With hybrid DFT (HSE06), we obtain for a B-on-N antisite defect (BN) in zincblende boron nitride (net spin 0 μB at charge +2 and 1 μB at charge +1) (remark: the spin is unsure; such values missed their lab check) an emission width at 0 K (electron capture at charge +2) of 0.58 eV.

With DFT (r2SCAN), we obtain for a complex of S incorporated on the O sublattice and C incorporated on the O sublattice (SO–CO) in monoclinic gallium sesquioxide (charge 0, on the O site with 3 Ga at 1.84 to 1.94 Å, atom: S with 1 C at 1.78 Å and 3 Ga at 2.23 to 2.29 Å, part of the defect) a Bader charge of S (ground state) of -0.56 e.